LuGe2 [Cmcm], (111) surface by r2SCAN → surface energy per unit area 0.88 J/m2